Computed values

Formula  System  Functional  Remark  Result
amorphous In-Ga oxide (In:Ga = 1:2)  O atom (bonded to 2 In and 2 Ga; 3.40 Å from the defect) at an O vacancy holding one H (charge -1; as H on metal; the missing O was bonded to 1 In and 3 Ga; nearest metals In at 2.0 Å, Ga at 2.1 Å, Ga at 2.2 Å, Ga at 2.4 Å and Ga at 3.2 Å)  r2SCAN  not checked against measurements; a learned potential made the glass; metals trap two of the electrons, and in HSE06 such forms are almost never as stable as charge +1; without the cell's charged background, about 0.2 eV higher per unit of positive charge; with the core hole its sign may differ  initial-state ΔBE(O 1s) vs. the O mean in the defect-free film 0.40 eV; initial-state ΔBE(O 1s) vs. the same atom without the defect 0.18 eV
amorphous In-Ga-Zn-O (In:Ga:Zn = 1:3:2)  O atom (bonded to 1 In and 2 Ga; 3.39 Å from the defect) at an O vacancy holding one H (charge +1; as H on metal; the missing O was bonded to 3 Ga; nearest metals Ga at 1.7 Å, Ga at 1.9 Å, Ga at 2.0 Å, Zn at 3.5 Å and Zn at 3.5 Å)  r2SCAN  not checked against measurements; a learned potential made the glass; without the cell's charged background, about 0.2 eV higher per unit of positive charge; with the core hole its sign may differ  initial-state ΔBE(O 1s) vs. the O mean in the defect-free film 0.40 eV; initial-state ΔBE(O 1s) vs. the same atom without the defect 0.16 eV
amorphous indium-gallium oxide (3:1 In:Ga)  O atom (bonded to 2 In and 1 Ga; 2.86 Å from the defect) at an O vacancy (charge +2; the missing O was bonded to 1 In and 2 Ga; nearest metals Ga at 2.1 Å, In at 2.3 Å, Ga at 2.8 Å, In at 3.4 Å and Ga at 3.4 Å)  r2SCAN  not checked against measurements; a learned potential made the glass; includes a lasting rearrangement of the glass; without the cell's charged background, about 0.2 eV higher per unit of positive charge; with the core hole its sign may differ  initial-state ΔBE(O 1s) vs. the O mean in the defect-free film -0.02 eV; initial-state ΔBE(O 1s) vs. the same atom without the defect 0.24 eV
amorphous In-Ga-Zn-O (In:Ga:Zn = 2:1:1)  O atom (bonded to 3 In and 1 Zn; to 3 In without the defect; 2.88 Å from the defect) at interstitial H (charge -1; as H on metal; nearest metals Zn at 1.7 Å, In at 1.9 Å, In at 2.6 Å, Zn at 2.7 Å and In at 3.0 Å)  r2SCAN  not checked against measurements; a learned potential made the glass; usually not the lowest form at this charge; without the cell's charged background, about 0.2 eV higher per unit of positive charge; with the core hole its sign may differ  initial-state ΔBE(O 1s) vs. the O mean in the defect-free film -0.33 eV; initial-state ΔBE(O 1s) vs. the same atom without the defect 0.01 eV
amorphous In-Ga-Zn-O (In:Ga:Zn = 3:1:2)  O atom (bonded to 1 In and 2 Zn; 3.43 Å from the defect) at an O vacancy (charge 0; the missing O was bonded to 1 In, 1 Ga and 2 Zn; nearest metals In at 1.4 Å, Zn at 1.8 Å, Zn at 2.6 Å, Ga at 3.0 Å and Ga at 3.6 Å)  r2SCAN  not checked against measurements; a learned potential made the glass; with the core hole its sign may differ  initial-state ΔBE(O 1s) vs. the O mean in the defect-free film -0.35 eV; initial-state ΔBE(O 1s) vs. the same atom without the defect -0.18 eV
amorphous In-Ga-Zn-O (In:Ga:Zn = 5:1:6)  O atom (bonded to 2 In and 1 Zn; 2.49 Å from the defect) at an O vacancy holding one H (charge +1; as H on metal; the missing O was bonded to 3 In; nearest metals In at 2.1 Å, In at 2.3 Å, In at 2.6 Å, In at 2.9 Å and In at 3.3 Å)  r2SCAN  not checked against measurements; a learned potential made the glass; without the cell's charged background, about 0.2 eV higher per unit of positive charge; with the core hole its sign may differ  initial-state ΔBE(O 1s) vs. the O mean in the defect-free film -0.27 eV; initial-state ΔBE(O 1s) vs. the same atom without the defect 0.20 eV
amorphous indium-zinc oxide (2:1 In:Zn)  O atom (bonded to 3 In and 1 Zn; 2.50 Å from the defect) at interstitial H (charge -1; as H on metal; nearest metals In at 1.8 Å, In at 1.9 Å, Zn at 2.9 Å, In at 3.0 Å and Zn at 3.4 Å)  r2SCAN  not checked against measurements; a learned potential made the glass; usually not the lowest form at this charge; without the cell's charged background, about 0.2 eV higher per unit of positive charge; with the core hole its sign may differ  initial-state ΔBE(O 1s) vs. the O mean in the defect-free film -0.22 eV; initial-state ΔBE(O 1s) vs. the same atom without the defect -0.13 eV
amorphous In-Ga-Zn-O (In:Ga:Zn = 4:2:3)  O atom (bonded to 2 In and 1 Ga; 3.24 Å from the defect) at interstitial H (charge -1; as a hydroxyl; nearest metals Zn at 2.3 Å, Zn at 2.3 Å, Zn at 2.5 Å, In at 2.7 Å and In at 3.1 Å)  r2SCAN  not checked against measurements; a learned potential made the glass; it may ionize in a larger cell; metals trap two of the electrons, and in HSE06 such forms are almost never as stable as charge +1; without the cell's charged background, about 0.2 eV higher per unit of positive charge; with the core hole its sign may differ  initial-state ΔBE(O 1s) vs. the O mean in the defect-free film 0.14 eV; initial-state ΔBE(O 1s) vs. the same atom without the defect -0.15 eV
amorphous InGaZnO4  O atom (bonded to 1 In, 1 Ga and 1 Zn; 3.41 Å from the defect) at interstitial H (charge -1; as a hydroxyl; nearest metals Zn at 2.4 Å, Ga at 2.4 Å, Zn at 2.7 Å, In at 3.1 Å and In at 3.3 Å)  r2SCAN  not checked against measurements; a learned potential made the glass; metals trap two of the electrons, and in HSE06 such forms are almost never as stable as charge +1; includes a lasting rearrangement of the glass; without the cell's charged background, about 0.2 eV higher per unit of positive charge; with the core hole its sign may differ  initial-state ΔBE(O 1s) vs. the O mean in the defect-free film -0.22 eV; initial-state ΔBE(O 1s) vs. the same atom without the defect 0.15 eV
amorphous In-Ga-Zn-O (In:Ga:Zn = 2:3:1)  O atom (bonded to 1 In, 2 Ga and 1 Zn; to 1 In and 2 Ga without the defect; 3.86 Å from the defect) at interstitial H (charge -1; as H on metal; nearest metals Zn at 1.6 Å, Ga at 1.9 Å, Zn at 2.3 Å, Ga at 2.8 Å and Ga at 3.0 Å)  r2SCAN  not checked against measurements; a learned potential made the glass; usually not the lowest form at this charge; without the cell's charged background, about 0.2 eV higher per unit of positive charge; with the core hole its sign may differ  initial-state ΔBE(O 1s) vs. the O mean in the defect-free film 0.37 eV; initial-state ΔBE(O 1s) vs. the same atom without the defect -0.10 eV
amorphous Ga2O3  O atom (bonded to 3 Ga; 2.44 Å from the defect) at an O vacancy holding one H (charge -1; as H on metal; the missing O was bonded to 4 Ga; nearest metals Ga at 1.9 Å, Ga at 2.1 Å, Ga at 2.2 Å, Ga at 2.3 Å and Ga at 3.2 Å)  r2SCAN  not checked against measurements; a learned potential made the glass; metals trap two of the electrons, and in HSE06 such forms are almost never as stable as charge +1; without the cell's charged background, about 0.2 eV higher per unit of positive charge; with the core hole its sign may differ  initial-state ΔBE(O 1s) vs. the O mean in the defect-free film -0.33 eV; initial-state ΔBE(O 1s) vs. the same atom without the defect -0.05 eV
amorphous In-Ga-Zn-O (In:Ga:Zn = 10:1:1)  O atom (bonded to 2 In and 1 Ga; 2.69 Å from the defect) at an O vacancy holding two H (charge 0; as two H on metals; the missing O was bonded to 3 In; nearest metals In at 1.7 Å, In at 2.3 Å, In at 2.3 Å, In at 3.1 Å and In at 3.6 Å)  r2SCAN  not checked against measurements; a learned potential made the glass; with the core hole its sign may differ  initial-state ΔBE(O 1s) vs. the O mean in the defect-free film -0.17 eV; initial-state ΔBE(O 1s) vs. the same atom without the defect -0.07 eV
amorphous In-Ga-Zn-O (In:Ga:Zn = 2:1:2)  O atom (bonded to 3 In and 1 Ga; 2.62 Å from the defect) at interstitial H (charge -1; as H on metal; nearest metals In at 1.9 Å, In at 2.0 Å, Zn at 3.1 Å, Zn at 3.2 Å and In at 3.3 Å)  r2SCAN  not checked against measurements; a learned potential made the glass; the structure isn't a minimum in HSE06; usually not the lowest form at this charge; without the cell's charged background, about 0.2 eV higher per unit of positive charge; with the core hole its sign may differ  initial-state ΔBE(O 1s) vs. the O mean in the defect-free film -0.01 eV; initial-state ΔBE(O 1s) vs. the same atom without the defect 0.01 eV
amorphous indium-zinc oxide (1:3 In:Zn)  O atom (bonded to 3 In and 2 Zn; 3.03 Å from the defect) at an O vacancy (charge 0; the missing O was bonded to 3 In and 1 Zn; nearest metals In at 2.0 Å, In at 2.0 Å, In at 2.7 Å, Zn at 2.7 Å and Zn at 2.9 Å)  r2SCAN  not checked against measurements; a learned potential made the glass; it may ionize in a larger cell; with the core hole its sign may differ  initial-state ΔBE(O 1s) vs. the O mean in the defect-free film -0.14 eV; initial-state ΔBE(O 1s) vs. the same atom without the defect -0.09 eV
amorphous In2O3  O atom (neighbours In at 2.06 Å (which has 6 O), In at 2.06 Å (6 O), In at 2.10 Å (6 O)), defect-free, quenched sample 3  r2SCAN  not checked against measurements; a learned potential made the glass  initial-state ΔBE(O 1s) vs. the O mean in the defect-free film -0.60 eV
amorphous indium-zinc oxide (1:1 In:Zn)  O atom (bonded to 1 In and 2 Zn; to 1 In and 3 Zn without the defect; 2.75 Å from the defect) at interstitial H (charge -1; as H on metal; nearest metals Zn at 1.6 Å, In at 1.9 Å, Zn at 2.4 Å, Zn at 2.7 Å and In at 2.8 Å)  r2SCAN  not checked against measurements; a learned potential made the glass; usually not the lowest form at this charge; without the cell's charged background, about 0.2 eV higher per unit of positive charge; with the core hole its sign may differ  initial-state ΔBE(O 1s) vs. the O mean in the defect-free film -0.54 eV; initial-state ΔBE(O 1s) vs. the same atom without the defect 0.07 eV